Calculated properties

At the r²SCAN level, cubic FeRuTiGe [F-43m, no. 216] (+3% uniaxial strain along [001]) shows an energy difference ΔE with respect to the unstrained lattice of 11.24 meV per atom and a uniaxial stress (tension positive) of 9.105 GPa.

According to HSE06, orthorhombic ScZrY2P2 [Immm, no. 71] has an incompressibility of 92 GPa.

At the PBEsol level, monoclinic SnCa2GeSe4 [P2/m, no. 10] (-0.75% biaxial strain in the (001) plane) shows an energy difference ΔE with respect to the unstrained lattice of 0.736 meV per atom and a mean in-plane stress (negative in compression) of -0.632 GPa.

According to HSE06, tetragonal AlSc2N3 [I4/mmm, no. 139] (+1% biaxial strain in the (001) plane) has a theoretical E_g of 1.32 eV.

According to OFR2, orthorhombic ZnPdSc [Cmcm, no. 63] (remark: doubtful: it includes the strain energy of another functional's geometry) has an E_form of -0.71 eV atom⁻¹.

According to PET-OMat-S (machine-learned potential), tetragonal Al3CuAs2Se2 [P-4m2, no. 115] has an E_form of -0.55 eV atom⁻¹.

At the HSE06 level, trigonal Zn2Ag2MgSr [P-3m1, no. 164] shows an electronic density of states near the Fermi level (within about 0.2 eV) of 0.350 states/eV per atom.

At the PBEsol level, Pb3Ge2S2Se3 [R3m] (remark: without LO-TO splitting) shows an ω_max(Γ) of 231 cm^-1.

According to PET-OMAD-S (machine-learned potential), tetragonal CaRbCsH4 [I4mm, no. 107] (+3% shear strain between [100] and [001]) has an energy difference ΔE with respect to the unstrained lattice of 0.449 meV per atom and a tangential stress of 0.275 GPa.

At the rVV10 level, monoclinic InPS3 [C2/m, no. 12] shows an atomic volume of 22.5 Å³/atom.

According to BEEF-vdW, RhCu2 [P-3m1] has an atomic volume of 13.2 Å³/atom.

At the LDA level, Rh4Sn3Pb5 [P-43m] shows an E_form of -0.17 eV atom⁻¹.

According to r2SCAN+rVV10, trigonal ordered MoS0.25Te1.75 [P3m1, no. 156] (-3% uniaxial strain along [0001]) has an energy difference ΔE with respect to the unstrained lattice of 3.598 meV per atom and a uniaxial stress (tension positive) of -1.690 GPa.

At the LDA level, rhombohedral TiAs2S6 [R3, no. 146] shows an atomic volume of 22.4 Å³/atom.

According to HSE06, rhombohedral AlZnPSe [R3m, no. 160] has an atomic volume of 21.7 Å³/atom.

According to MACE-MPA-0 (machine-learned potential), tetragonal SnZn4Sb [P4/mmm, no. 123] has an atomic volume of 22.4 Å³/atom.